DFT results

[optB88-vdW//rev-vdW-DF2] the reaction MoO2I2* → MoOI2* + O* on Mo(321) precovered with 10.8 H per nm², 1.11 nm² cell (remark: the same calculation in rev-vdW-DF2 missed its lab check on clean surfaces' barriers; the layer rearranges into a higher form than its reference, and a lower one may exist): transition-state energy relative to the gas-phase reactant = -4.42 eV, change in transition-state energy from the clean surface, with both energies relative to the gas = 2.33 eV
[RPBE//rev-vdW-DF2] decomposition of surface-bound CH3OH to surface-bound CH3O and H on Ru(0001) with 2.9 coadsorbed CH2CHCH2 per nm², in-plane cell area 1.02 nm² (remark: any barrier to entering the layer is left out): transition-state energy relative to the gas-phase reactant = 0.97 eV
[r²SCAN+rVV10//rev-vdW-DF2] decomposition of surface-bound Ir(CH2CHCH2)(CO)3 to surface-bound Ir(CH2CHCH)(CO)3 and H on Ir(111) with 5.6 coadsorbed CO per nm², in-plane cell area 1.61 nm² (remark: the same calculation in rev-vdW-DF2 missed its lab check on clean surfaces' barriers; the barrier may be far too high, as the path may not begin at the reactant's lowest pose): transition-state energy relative to the gas-phase reactant = -3.13 eV, change in transition-state energy from the clean surface, with both energies relative to the gas = 0.85 eV
[r²SCAN+rVV10//rev-vdW-DF2] hydrogen transfer from SiHCl3* to the Sc/Si-terminated ScSi(010) surface (c < a < b axis convention) to give SiCl3* and H* (remark: the same calculation in rev-vdW-DF2 missed its lab check; the path may rise further; it probably has a faster way to split; only an estimate, as no saddle converged; a reactant or product has no intact minimum; further bonds break past the saddle): transition-state energy relative to the gas-phase reactant = -2.84 eV
[RPBE//rev-vdW-DF2] the reaction SiCl3OH* → SiCl2OH* + Cl* on Si-terminated Mo3Si(110) precovered with 11.8 O per nm², 1.35 nm² cell (remark: the layer has a lower arrangement that the search missed; the surface itself rearranges): transition-state energy relative to the gas-phase reactant = 1.52 eV
[optB88-vdW//rev-vdW-DF2] reaction Rh(CH2CHCHCH2)(Cp)* → Rh(CH2CHCCH2)(Cp)* + H* on Rh(111) precovered with 5.7 NH per nm², in-plane cell area 1.57 nm² (remark: the same calculation in rev-vdW-DF2 missed its lab check on clean surfaces' barriers): transition-state energy relative to the gas-phase reactant = 0.33 eV, change in transition-state energy from the clean surface, with both energies relative to the gas = 2.37 eV
[optB88-vdW//rev-vdW-DF2] the reaction Si3H8* → SiH3SiHSiH3* + H* on Si-terminated C54-TiSi2(111) precovered with 10.3 CH3 per nm², 1.36 nm² cell (remark: the same calculation in rev-vdW-DF2 missed its lab check on clean surfaces' barriers; the layer has a lower arrangement that the search missed; the surface itself rearranges; the layer rearranges into a lower form than its reference; may include a further rebuilding of the surface; the barrier may be too low, as DFT didn't follow the whole path): transition-state energy relative to the gas-phase reactant = 1.16 eV
[r²SCAN+rVV10//rev-vdW-DF2] loss of one I from adsorbed SiI3N(C(CH3)(NCH(CH3)2))(CH(CH3)2) to adsorbed SiI2N(C(CH3)(NCH(CH3)2))(CH(CH3)2) plus adsorbed I on Ni/Si-terminated NiSi(010) in the b < a < c setting (remark: the same calculation in rev-vdW-DF2 missed its lab check; the surface itself rearranges): transition-state energy relative to the gas-phase reactant = -0.85 eV
[RPBE//rev-vdW-DF2] Ni(PF3)4* → Ni(PF3)3* + PF3* on the (110) face of NiAl, Al/Ni-terminated, with 1.8 PF3 nm⁻² preadsorbed, in-plane cell area 1.64 nm²: transition-state energy relative to the gas-phase reactant = 1.46 eV, change in transition-state energy from the clean surface, with both energies relative to the gas = -0.19 eV
[RPBE//rev-vdW-DF2] Ta(CH3)3Cl2(a) → Ta(CH3)2Cl2(a) + CH3(a) on Al-terminated Al3Ta(110) with 3.6 adsorbed CH3CH(CH2)CH3 per nm², in-plane cell area 1.4 nm² (remark: DFT didn't follow the whole path): transition-state energy relative to the gas-phase reactant = 2.48 eV
[r²SCAN+rVV10//rev-vdW-DF2] RuCl2(CO)3(a) → RuCl2(CO)2(a) + CO(a) on Al-terminated RuAl(100) with 1.9 adsorbed CH3CH(CH2)CH3 per nm², in-plane cell area 1.07 nm² (remark: the same calculation in rev-vdW-DF2 missed its lab check on clean surfaces' barriers): transition-state energy relative to the gas-phase reactant = -3.83 eV, change in transition-state energy from the clean surface, with both energies relative to the gas = 0.07 eV
[RPBE//rev-vdW-DF2] SiH2I2* → SiH2I* + I* elementary reaction on Si-terminated IrSi ((011) facet, axes b < a < c) with an Si precoverage of 7.6 per nm², in-plane cell area 1.57 nm² (remark: DFT didn't follow the whole path): transition-state energy relative to the gas-phase reactant = 0.50 eV
[r²SCAN+rVV10//rev-vdW-DF2] the reaction SiH3CH3* → CH3* + SiH3* on Si-terminated CoSi2(111) precovered with 6.3 CH2CHCH2 per nm², 1.12 nm² cell (remark: the same calculation in rev-vdW-DF2 missed its lab check on clean surfaces' barriers; the barrier may be too high, as the path starts above the reactants' lowest state; a structure isn't fully relaxed; the surface itself rearranges; the layer rearranges into a higher form than its reference, and a lower one may exist; the search may have missed a lower arrangement of the layer; the barrier may be too low, as DFT didn't follow the whole path): transition-state energy relative to the gas-phase reactant = 3.11 eV
[RPBE//rev-vdW-DF2] reaction Mo(N(CH3)2)4* → Mo(CH3NCH2)(N(CH3)2)3* + H* on Si-terminated tetragonal MoSi2(112) precovered with 3.6 N(CH3)2 per nm², in-plane cell area 1.65 nm²: transition-state energy relative to the gas-phase reactant = 2.30 eV